{"formula": "an adatom of O on free-standing monolayer WSe2 (2H) under 2% biaxial tension", "xc": "HSE06", "remark": "the same atoms are lower as another defect; not checked against measurements", "binding energy of the free neutral atom to the sheet (positive if bound) [eV]": 2.10}
{"formula": "an adatom of Sn on free-standing monolayer 2H-MoS2", "xc": "HSE06", "remark": "not checked against measurements", "binding energy of the free neutral atom to the sheet (positive if bound) [eV]": 0.76}
{"formula": "interstitial Si inside the layer in free-standing monolayer 2H-MoTe2", "xc": "r2SCAN+rVV10", "remark": "not checked against measurements", "binding energy of the free neutral atom to the sheet (positive if bound) [eV]": 3.67}
{"formula": "selenium interstitial embedded in the layer of an unsupported 2H-MoSe₂ monolayer", "xc": "HSE06", "remark": "the same atoms are lower as another defect; not checked against measurements", "binding energy of the free neutral atom to the sheet (positive if bound) [eV]": -3.18}
{"formula": "F-adatom defect on free-standing monolayer PdS₂ in the pentagonal phase", "xc": "HSE06", "remark": "not checked against measurements", "binding energy of the free neutral atom to the sheet (positive if bound) [eV]": 1.52}
{"formula": "fluorine ad-atom on a free-standing InSe sheet one layer thick", "xc": "rev-vdW-DF2", "remark": "the same atoms are lower as another defect; not checked against measurements", "binding energy of the free neutral atom to the sheet (positive if bound) [eV]": 2.53}
{"formula": "hydrogen interstitial embedded in the layer of an unsupported 2H-WS₂ monolayer", "xc": "HSE06", "remark": "the same atoms are lower as another defect; not checked against measurements", "binding energy of the free neutral atom to the sheet (positive if bound) [eV]": 0.20}
{"formula": "an adatom of F on the Se face on free-standing monolayer MoSSe (Janus 2H)", "xc": "HSE06", "remark": "not checked against measurements", "binding energy of the free neutral atom to the sheet (positive if bound) [eV]": 1.20}
{"formula": "freestanding 1T-PtS₂ monolayer with one F adatom", "xc": "r2SCAN+rVV10", "remark": "not checked against measurements", "binding energy of the free neutral atom to the sheet (positive if bound) [eV]": 1.80}
{"formula": "I adatom on free-standing monolayer h-BN", "xc": "rev-vdW-DF2", "remark": "not checked against measurements", "binding energy of the free neutral atom to the sheet (positive if bound) [eV]": 0.41}
{"formula": "freestanding 1T-HfSe₂ monolayer with one Se adatom", "xc": "rev-vdW-DF2", "remark": "depends on the cell's size; not checked against measurements", "binding energy of the free neutral atom to the sheet (positive if bound) [eV]": 1.94}